Calculated properties

β-Si3N4(0001) with 6.0 OH and 6.0 NH per nm², carrying the product of O-H* + Ru(EtCp)(dmpd) → O-Ru(EtCp)* + Hdmpd, H2 adsorbed, in-plane cell area 1.50 nm² by rev-vdW-DF2//r²SCAN+rVV10 (remark: not checked against measurements; includes a rearrangement of the surface; the reference surface relaxed to a lower form; the slab has a lower form) => molecular ΔE_ads (negative for binding) -0.54 eV
dimerized Si(100)-(2×1) slab bearing one NH2 per dimer along one side of the row and one H per dimer along the other, tricarbonyl(trimethylenemethane)ruthenium adsorbed on a full inhibitor layer of butanethiol (bound by BuSH + NH2* → C4H9S* + NH3; 3.4 per nm²), in-plane cell area 1.18 nm² by HSE06-D3(BJ)//r²SCAN+rVV10 (remark: not checked against measurements) => molecular ΔE_ads (negative for binding) -0.48 eV
pristine Cu(111), tetrakis(dimethylamido)hafnium adsorbed on a full inhibitor layer of 1,3-diisopropylimidazol-2-ylidene (bound by IiPr → IiPr*; 1.3 per nm²), less one molecule per cell,, in-plane cell area 1.48 nm² by rev-vdW-DF2//r²SCAN+rVV10 (remark: not checked against measurements) => molecular ΔE_ads (negative for binding) -1.04 eV
clean TiN(100), H2O adsorbed on a full inhibitor layer of trimethoxy(propyl)silane (bound by Si(nPr)(OMe)3 → SiC5H13O2* + CH3O*; 1.7 per nm²), in-plane cell area 1.78 nm² by optB88-vdW//r²SCAN+rVV10 (remark: r2SCAN+rVV10 missed its lab check on layers' densities and losses) => molecular ΔE_ads (negative for binding) -0.54 eV